Computed values

Within r2SCAN, wurtzite Al0.67Sc0.33N with La on 8.33% of the cation sites (stress-free, one quasi-random Al28Sc16La4N48 cell, lowest unconstrained path found for polarization reversal in 48 formula units) (remark: not checked against measurements) is found to have a barrier height for polarization switching of 55.1 meV per formula unit.
polar orthorhombic Hf0.5Zr0.5O2 whose cation sites are 6.25% La and 3.12% Si, with 1.56% of the O sites vacant to compensate (zero external stress, single Zr15Hf14La2SiO63 SQS cell, lowest-lying free (unconstrained) switching path found, 32-f.u. cell) was studied in HSE06 on r2SCAN+rVV10 geometries (remark: not checked against measurements), where its barrier height for polarization switching equals 14.6 meV per formula unit.
Within r2SCAN, ferroelectric orthorhombic (Pca2_1) Hf0.5Zr0.5O2 with 1.56% uncompensated oxygen vacancies (per O site) (stress-free, one SQS (Hf16Zr16O63), homogeneous switching, polar layers become spacers and spacers become polar) (remark: not checked against measurements) is found to have a barrier height for polarization switching of 60.0 meV per formula unit, an energy difference between the reversed and initial states at fixed dopant positions of 8.2 meV per formula unit and a Psp (half the switching charge along c) of 52.2 μC cm⁻².
polar orthorhombic (Pca21) Hf0.5Zr0.5O2 with S on 3.12% of the anion sites (fully relaxed, one Hf16Zr16O62S2 SQS, uniform switching through the tetragonal P4_2/nmc structure) was studied in LDA (remark: not checked against measurements; the tetragonal structure is distorted), where its barrier height for polarization switching equals 93.2 meV per formula unit, its energy difference between the reversed and initial states at fixed dopant positions equals 1.3 meV per formula unit and its Psp (half the switching charge along c) equals 62.4 μC cm⁻².
polar orthorhombic (Pca21) ZrO2 with Ca on 3.12% of the cation sites and compensating vacancies on 1.56% of the O sites ((001) film at -2% biaxial strain, one quasi-random Zr31CaO63 cell, uniform polarization reversal with oxygen crossing the cation planes, through Pbcm) was studied in PBEsol (remark: not checked against measurements), where its barrier height for polarization switching equals 120.5 meV per formula unit, its energy difference between the reversed and initial states at fixed dopant positions equals -0.1 meV per formula unit and its Psp (half the switching charge along c) equals 64.1 μC cm⁻².
Within HSE06 on r2SCAN+rVV10 geometries, Pca2₁ HfO2 with 6.25% Ce on the cation sites (-3% biaxially strained (001) film, disorder represented by a single Hf30Ce2O64 SQS, concerted polarization flip via Pbcm as the oxygens pass between cations from one side of their plane to the other) (remark: not checked against measurements) is found to have a barrier height for polarization switching of 135.3 meV per formula unit.
Within r2SCAN, Pca2₁ Hf0.5Zr0.5O2 with 6.25% Ce on the cation sites (ε = 0% (biaxial), (001) film, Hf15Zr15Ce2O64 SQS supercell, uniform P reversal along the tetragonal-mediated path) (remark: not checked against measurements) is found to have a barrier height for polarization switching of 53.8 meV per formula unit, an energy difference between the reversed and initial states at fixed dopant positions of 2.9 meV per formula unit and a Psp (half the switching charge along c) of 49.2 μC cm⁻².
Within HSE06 on r2SCAN+rVV10 geometries, polar o-HfO2 co-doped on the cation sublattice with Lu (12.5%) and Ta (12.5%) (fully relaxed, one Hf24Lu4Ta4O64 SQS, uniform shift-across (SA) switching path through Pbcm, O passing through the cation planes) (remark: not checked against measurements) is found to have a barrier height for polarization switching of 185.0 meV per formula unit.
wurtzite-type AlN with boron on 16.7% of the cation sites, segregated to every second (0001) plane (Al40B8N48 cell at zero stress, uniform ferroelectric switching through the h-BN-like structure) was studied in r2SCAN (remark: not checked against measurements), where its barrier height for polarization switching equals 320.3 meV per formula unit and its energy difference between the reversed and initial states at fixed dopant positions equals -0.1 meV per formula unit.
Ga-doped wurtzite Al0.67Sc0.33N with Ga on 16.7% of cation sites ((0001) film with εxx = εyy = -1% in the film plane, one Al24Sc16Ga8N48 SQS supercell, all dipoles reversed together via the layered hexagonal structure) was studied in r2SCAN (remark: not checked against measurements), where its barrier height for polarization switching equals 343.7 meV per formula unit and its energy difference between the reversed and initial states at fixed dopant positions equals 1.6 meV per formula unit.
Within r2SCAN, wurtzite ZnO with Li on 16.7% of the cation sites and B on 16.7% of the cation sites (stress-free, one quasi-random Zn32Li8B8O48 cell, lowest unconstrained path found for polarization reversal in 48 formula units) (remark: not checked against measurements) is found to have a barrier height for polarization switching of 63.6 meV per formula unit.
Within r2SCAN, polar orthorhombic HfO2 whose cation sites are 12.5% Gd and 6.25% Ti, with 3.12% of the O sites vacant to compensate (fully relaxed, one Hf26Gd4Ti2O62 SQS, uniform shift-across (SA) switching path through Pbcm, O passing through the cation planes) (remark: not checked against measurements; the polar phase is strongly distorted) is found to have a barrier height for polarization switching of 157.4 meV per formula unit, an energy difference between the reversed and initial states at fixed dopant positions of 40.8 meV per formula unit and a Psp (half the switching charge along c) of 70.6 μC cm⁻².
polar orthorhombic (Pca21) ZrO2 with Sc on 6.25% of the cation sites and compensating vacancies on 1.56% of the O sites ((111) film at 0% biaxial strain, one quasi-random Zr30Sc2O63 cell, lowest unconstrained path found for polarization reversal in 32 formula units) was studied in LDA (remark: not checked against measurements; its saddle is one of uniform reversal), where its barrier height for polarization switching equals 23.5 meV per formula unit.
Within r2SCAN, polar orthorhombic ZrO2 whose cation sites are 3.12% Al and 3.12% Sc, with 1.56% of the O sites vacant to compensate (zero external stress, single Zr30AlScO63 SQS cell, lowest-lying free (unconstrained) switching path found, 32-f.u. cell) (remark: not checked against measurements) is found to have a barrier height for polarization switching of 28.2 meV per formula unit.
Within r2SCAN, orthorhombic Pca2_1 ZrO2:Si with Si on 6.25% of cation sites and the dopants put into adjacent cation planes in turn, the planes normal to the polar phase's c axis (zero stress, Zr30Si2O64 supercell, homogeneous polarization switching via the tetragonal phase) (remark: not checked against measurements) is found to have a barrier height for polarization switching of 2.5 meV per formula unit, an energy difference between the reversed and initial states at fixed dopant positions of -20.3 meV per formula unit and a Psp (half the switching charge along c) of 42.5 μC cm⁻².
Within LDA, Pca2₁ Hf0.5Zr0.5O2 with 6.25% Ti on the cation sites (fully relaxed, one Hf15Zr15Ti2O64 SQS, uniform shift-across (SA) switching path through Pbcm, O passing through the cation planes) (remark: not checked against measurements) is found to have a barrier height for polarization switching of 133.8 meV per formula unit, an energy difference between the reversed and initial states at fixed dopant positions of 0.1 meV per formula unit and a Psp (half the switching charge along c) of 67.0 μC cm⁻².